Calculated properties

Formula; Symmetry; System; Method; Lowest plasmon energy ħω_p (highest-conductivity or averaged polarization) [eV]
calcium hafnium sulfide (CaHf2S4); No. 10; -; r²SCAN, for the best-conducting or the mean polarisation; 1.93
BaSrGe6; P-6m2; -; r²SCAN, for the best-conducting or the mean polarisation; 12.51
nickel zinc antimonide (NiZnSb); No. 216; -; r²SCAN, for the best-conducting or the mean polarisation; 15.91
lithium magnesium palladium germanide (Li5Mg3Pd5Ge5); No. 160; -; r²SCAN, for the best-conducting or the mean polarisation; 2.76
Ca2Cu intermetallic; No. 62; -; r²SCAN, for the best-conducting or the mean polarisation; 9.07
AuGa8 intermetallic; No. 139; wavelength: 633, thickness: 10; PBEsol, for the best-conducting or the mean polarisation; 13.52
ThAsN; I4/mmm; wavelength: 1064, thickness: 10; r²SCAN, for the best-conducting or the mean polarisation; 2.60
ThPoTe3; No. 129; wavelength: 1100, thickness: 10; r²SCAN, for the best-conducting or the mean polarisation; 15.99